Computed values

With rVV10, we obtain for TaPtS3Se (space group P3m1) a lowest optical phonon frequency at Γ (imaginary shown as negative) of 26.69 cm-1.
Calculations on LiB (space group P63/mmc) (on the lattice of RhB) with PBEsol yield a lowest optical phonon frequency at Γ (imaginary shown as negative) of -451.8 cm-1.
With CHGNet 0.3.0 (machine-learned potential), we obtain for tetragonal Np (space group P4/nmm, no. 129) ((001) in-plane biaxial strain of +3%) (remark: doubtful: it relaxed to a cell whose proportions differ from the given one's by over 8%) a lowest optical phonon frequency at Γ (imaginary shown as negative) of 25.53 cm-1.
Calculations on cubic Ti4CuTe8 (space group F-43m, no. 216) with PET-OMat-S (machine-learned potential) yield a lowest optical phonon frequency at Γ (imaginary shown as negative) of 61.06 cm-1.
Calculations on monoclinic ordered NaSn1.5Ge0.5Te3 (space group C2/m, no. 12) with PET-OMAD-S (machine-learned potential) yield a lowest optical phonon frequency at Γ (imaginary shown as negative) of -36.63 cm-1.
With PET-OMAD-S (machine-learned potential), we obtain for monoclinic Ge2SnC2 (space group C2/m, no. 12) (remark: doubtful: it relaxed to a cell whose proportions differ from the given one's by over 8%) a lowest optical phonon frequency at Γ (imaginary shown as negative) of 45.81 cm-1.
Calculations on rhombohedral VCo3Se6 (space group R-3, no. 148) with SevenNet-0 (machine-learned potential) yield a lowest optical phonon frequency at Γ (imaginary shown as negative) of 81.81 cm-1.
Calculations on rhombohedral Sc3VRu4 (space group R-3m, no. 166) with PET-OMat-S (machine-learned potential) yield a lowest optical phonon frequency at Γ (imaginary shown as negative) of 126.0 cm-1.
Calculations on La2NiLiGe4 (space group Amm2) with SevenNet-0 (machine-learned potential) yield a lowest optical phonon frequency at Γ (imaginary shown as negative) of -55.01 cm-1.
Calculations on tetragonal MnOs4Co2Pd (space group I4/mmm, no. 139) with MACE-MPA-0 (machine-learned potential) yield a lowest optical phonon frequency at Γ (imaginary shown as negative) of -142.4 cm-1.
With MACE-MPA-0 (machine-learned potential), we obtain for Fe2Mn (space group Immm) (remark: not the ground state) a lowest optical phonon frequency at Γ (imaginary shown as negative) of 141.5 cm-1.
Calculations on trigonal Mg2Zr4CN (space group P-3m1, no. 164) with PET-OMAD-S (machine-learned potential) yield a lowest optical phonon frequency at Γ (imaginary shown as negative) of 40.09 cm-1.
With PBEsol, we obtain for orthorhombic CrFeIr2 (space group Pmmm, no. 47) a lowest optical phonon frequency at Γ (imaginary shown as negative) of 106.6 cm-1.
With PET-OMat-S (machine-learned potential), we obtain for orthorhombic Ru3Co5 (space group Cmmm, no. 65) a lowest optical phonon frequency at Γ (imaginary shown as negative) of 138.4 cm-1.
Calculations on monoclinic Zr2CoPdSi2 (space group C2/m, no. 12) with PET-OMat-S (machine-learned potential) yield a lowest optical phonon frequency at Γ (imaginary shown as negative) of 141.7 cm-1.
Calculations on cubic PtMg7 (space group Fm-3m, no. 225) with SevenNet-l3i5 (machine-learned potential) yield a lowest optical phonon frequency at Γ (imaginary shown as negative) of -28.80 cm-1.
Calculations on cubic Cd3In (space group Pm-3m, no. 221) ((001) in-plane biaxial strain of +2.4%) with PBEsol yield a lowest optical phonon frequency at Γ (imaginary shown as negative) of 50.59 cm-1.
Calculations on monoclinic Ba2PbMoO6 (space group C2/m, no. 12) with SevenNet-0 (machine-learned potential) yield a lowest optical phonon frequency at Γ (imaginary shown as negative) of 58.55 cm-1.
With rVV10, we obtain for triclinic C18H10S4 (space group P-1, no. 2) (remark: doubtful: the cell isn't fully relaxed) a lowest optical phonon frequency at Γ (imaginary shown as negative) of 39.87 cm-1.
Calculations on Sn3GeSi10 (space group R3m) with PET-MAD-S 1.6 (machine-learned potential) yield a lowest optical phonon frequency at Γ (imaginary shown as negative) of 33.72 cm-1.
With EAM (force field), we obtain for tetragonal Ta8Ni (space group I4/mmm, no. 139) a lowest optical phonon frequency at Γ (imaginary shown as negative) of 49.83 cm-1.
With MACE-MPA-0+D3(BJ) (machine-learned potential), we obtain for orthorhombic Sr2CdPBi (space group Cmc21, no. 36) a lowest optical phonon frequency at Γ (imaginary shown as negative) of 39.89 cm-1.
Calculations on rhombohedral SrGeS2O8 (space group R-3m, no. 166) with MACE-MPA-0 (machine-learned potential) yield a lowest optical phonon frequency at Γ (imaginary shown as negative) of -76.11 cm-1.
Calculations on rhombohedral LiScPb2O6 (space group R3, no. 146) with MACE-MPA-0 (machine-learned potential) yield a lowest optical phonon frequency at Γ (imaginary shown as negative) of 107.0 cm-1.
Calculations on monoclinic NaSnF2Br (space group P21/m, no. 11) with PET-MAD-S 1.6 (machine-learned potential) yield a lowest optical phonon frequency at Γ (imaginary shown as negative) of 32.80 cm-1.
Calculations on orthorhombic YRuPd (space group Imma, no. 74) with PET-OMat-S (machine-learned potential) yield a lowest optical phonon frequency at Γ (imaginary shown as negative) of 49.19 cm-1.
With PBEsol, we obtain for tetragonal NbRu5CoAl5 (space group I-4m2, no. 119) a lowest optical phonon frequency at Γ (imaginary shown as negative) of 126.7 cm-1.
Calculations on trigonal Mg6Ni2Ag (space group P-3m1, no. 164) with PBEsol yield a lowest optical phonon frequency at Γ (imaginary shown as negative) of 48.94 cm-1.
With PET-OMat-S (machine-learned potential), we obtain for monoclinic Ga4Sb3PS4 (space group Cm, no. 8) (remark: doubtful: it relaxed to a cell whose proportions differ from the given one's by over 8%) a lowest optical phonon frequency at Γ (imaginary shown as negative) of 49.41 cm-1.
With PBEsol, we obtain for hexagonal TiCo7 (space group P-6m2, no. 187) (remark: doubtful) a lowest optical phonon frequency at Γ (imaginary shown as negative) of 124.2 cm-1.
With MACE-MPA-0 (machine-learned potential), we obtain for orthorhombic Ti3Bi2Sb (space group Cmcm, no. 63) a lowest optical phonon frequency at Γ (imaginary shown as negative) of 39.60 cm-1.
Calculations on rhombohedral Ti3VCrN5 (space group R3m, no. 160) with PET-OMat-S (machine-learned potential) yield a lowest optical phonon frequency at Γ (imaginary shown as negative) of 113.7 cm-1.